{"compound": "bare Co(0001) versus amorphous SiO2 with 4.1 OH per nm²", "system": "initial uptake of MoCl5 after the inhibitor bis(dimethylamino)dimethylsilane (100 Pa; a layer with a one-molecule gap in each cell wherever it stays), precursor at 10 Pa", "method": "transition-state theory on optB88-vdW//r2SCAN+rVV10 (no better than guessing on published processes)", "remark": "r2SCAN+rVV10 missed its lab check on sticking probabilities; first steps on ideal surfaces, not a film's selectivity; one patch of a glass that a learned potential made; the slab has a lower form; this approach missed its lab check on selectivity", "log10(R_Co(0001)/R_SiO₂) for uptake at 250 °C": 4.1}